When Sn4SbTe2S in P2/m is calculated with r2SCAN+rVV10, the V/N is 28.7 A^3/atom.
When Sr₄Pt₃Ge in Pmm2, no. 25 is calculated with r2SCAN, the total DOS at the Fermi energy calculated with SOC is 0.43 per eV per atom.